Compound & Symmetry & System & Theory & Remark & Result \\
\hline
V2Mn & P-3m1 & (0001) surface, 5.2 Å film & DFT (PBE) & doubtful & average distance from each atom to its closest neighbor 2.404 Å; film thickness measured between the outermost atomic centers 3.958 Å; shortest interatomic contact 2.314 Å \\
orthorhombic chromium monoboride & - & (0 0 1)-oriented surface, 8.7 Å thick layer & DFT (PBE) & doubtful & average distance from each atom to its closest neighbor 1.942 Å; film thickness measured between the outermost atomic centers 7.284 Å; shortest interatomic contact 1.746 Å \\
HfPdSi & Pnma & (010) surface, 5.8 Å film & DFT (PBE) & - & average distance from each atom to its closest neighbor 2.553 Å; film thickness measured between the outermost atomic centers 4.076 Å; shortest interatomic contact 2.391 Å \\
SnGeSe4 & - & sheet & DFT (PBEsol) & - & average distance from each atom to its closest neighbor 2.593 Å; thickness excluding van der Waals radii 3.127 Å; mean bond length at the Se site for 3-fold coordination 2.634 Å \\
NbNiSi & F-43m & (110) surface, 5.9 Å film & DFT (LDA) & - & average distance from each atom to its closest neighbor 2.350 Å; film thickness measured between the outermost atomic centers 4.078 Å; shortest interatomic contact 2.302 Å \\
ordered In$_{0.5}$Al$_{0.5}$N & R3m, #160 & (11$\bar{2}$0)-oriented surface, 6.6 Å thick layer & DFT (r2SCAN) & - & average distance from each atom to its closest neighbor 1.897 Å; film thickness measured between the outermost atomic centers 5.339 Å; shortest interatomic contact 1.802 Å \\
LuNi2B2C & I4/mmm & (100) surface, 5.1 Å film & DFT (PBEsol) & - & average distance from each atom to its closest neighbor 1.815 Å; film thickness measured between the outermost atomic centers 3.609 Å; shortest interatomic contact 1.449 Å \\
ordered Mg$_{0.5}$Hg$_{0.5}$S & R3m, #160 & (11$\bar{2}$0)-oriented surface, 6.1 Å thick layer & DFT (LDA) & - & average distance from each atom to its closest neighbor 2.398 Å; film thickness measured between the outermost atomic centers 4.477 Å; shortest interatomic contact 2.361 Å \\
Co$_{2}$B (dicobalt boride) & I4/mcm, #140 & (1 0 1)-oriented surface, 8.0 Å thick layer & DFT (PBEsol) & - & average distance from each atom to its closest neighbor 2.046 Å; film thickness measured between the outermost atomic centers 6.717 Å; shortest interatomic contact 2.007 Å \\
L10 iron palladium & P4/mmm, #123 & (1 1 0)-oriented surface, 3.8 Å thick layer & DFT (PBE) & - & average distance from each atom to its closest neighbor 2.541 Å; film thickness measured between the outermost atomic centers 1.954 Å; shortest interatomic contact 2.493 Å \\
TaWN2 & Imm2 & (100) surface, 4.4 Å film & DFT (PBE) & - & average distance from each atom to its closest neighbor 2.107 Å; film thickness measured between the outermost atomic centers 2.784 Å; shortest interatomic contact 2.078 Å \\
HfZrS4 & C2/m & sheet, 2 layers & r²SCAN+D3(BJ) & - & average distance from each atom to its closest neighbor 2.543 Å; thickness excluding van der Waals radii 8.771 Å; mean layer spacing 5.875 Å \\